| Formula | Case | Functional | Remark | Stable charge state q at E<sub>F</sub> = E<sub>V</sub> (4H-SiC) [e] | Stable charge state for E<sub>F</sub> at the 4H-SiC conduction band minimum [e] |
|---|---|---|---|---|---|
| C dangling bond (backed by three Si) with added NH2 near the interface of SiO2 on the polar faces of 4H-SiC | 0.9 Å into the 4H-SiC from interface 2, the C face, (000-1), of 4H-SiC against SiO2 | hybrid DFT (HSE06) | one site in one model; shallow levels aren't counted; a lower structure may be missing | 1 | 0.00 |